CuAu-I ordered In0.5Ga0.5As [P-4m2], complex of an In-site vacancy and an interstitial H atom (V_{In}–H_{i}), In and Ga in alternate (001) planes (the real alloy is mostly random), charge -1, Cs symmetry | HSE06 at r2SCAN's lattice | bond length H-As (at the defect, 64-site cell, one k-point) 1.518 Å